1. low-density amorphous structure of InGaZnO4 at 5.24 grams per cubic centimetre, O atom (bonded to 2 In and 1 Zn; 3.64 Å from the defect) at an O vacancy (charge 0; the missing O was bonded to 1 In and 2 Zn; nearest metals Zn at 1.6 Å, In at 1.8 Å, Zn at 2.1 Å, Zn at 3.8 Å and In at 4.0 Å): DFT (r2SCAN) (remark: such values missed their lab check; a learned potential made the glass) quadrupole coupling C_Q of ¹⁷O 2.25 MHz, field-gradient asymmetry η 0.41
2. non-crystalline In–Ga–Zn oxide with [In]:[Ga]:[Zn] = 2:1:1, O atom (bonded to 2 In and 2 Zn; 3.28 Å from the defect) at interstitial H (charge +1; as a hydroxyl; nearest metals In at 2.6 Å, In at 2.8 Å, Ga at 2.8 Å, In at 2.9 Å and Ga at 3.1 Å): DFT (r2SCAN) (remark: such values missed their lab check; a learned potential made the glass) quadrupole coupling C_Q of ¹⁷O -2.35 MHz, field-gradient asymmetry η 0.85
3. amorphous In-Ga-Zn oxide (In:Ga:Zn = 1:3:6), O atom (bonded to 2 Ga and 2 Zn at 1.85 to 2.16 Å), defect-free, quenched sample 4: LAK on r²SCAN geometries (remark: such values missed their lab check; a learned potential made the glass; the sign means little, as η is near 1) quadrupole coupling C_Q of ¹⁷O -3.37 MHz
4. non-crystalline In–Ga–Zn oxide with [In]:[Ga]:[Zn] = 1:1:2, O atom (bonded to 1 In, 1 Ga and 1 Zn at 1.81 to 2.10 Å), quenched structure 1, no defects: DFT (r2SCAN) (remark: such values missed their lab check; a learned potential made the glass) quadrupole coupling C_Q of ¹⁷O 5.40 MHz, field-gradient asymmetry η 0.19
5. amorphous oxide of Ga and Zn in the atomic ratio 1:1, O atom (bonded to 2 Ga and 1 Zn; 1.76 Å from the defect) at interstitial H (charge -1; as a hydroxyl; nearest metals Ga at 2.4 Å, Ga at 2.5 Å, Zn at 2.5 Å, Ga at 2.7 Å and Ga at 2.9 Å): LAK on r²SCAN geometries (remark: such values missed their lab check; a learned potential made the glass; metals trap two of the electrons, and in HSE06 such forms are almost never as stable as charge +1; includes a lasting rearrangement of the glass) quadrupole coupling C_Q of ¹⁷O -3.50 MHz
6. amorphous oxide of In and Ga in the atomic ratio 1:2, O atom (bonded to 2 In and 2 Ga at 1.90 to 2.27 Å), quenched structure 2, no defects: DFT (r2SCAN) (remark: such values missed their lab check; a learned potential made the glass) quadrupole coupling C_Q of ¹⁷O -2.55 MHz, field-gradient asymmetry η 0.33
7. non-crystalline In–Ga–Zn oxide with [In]:[Ga]:[Zn] = 4:2:3, O atom (bonded to 1 In, 1 Ga and 1 Zn at 1.84 to 2.16 Å), quenched structure 3, no defects: LAK on r²SCAN geometries (remark: such values missed their lab check; a learned potential made the glass) quadrupole coupling C_Q of ¹⁷O 4.92 MHz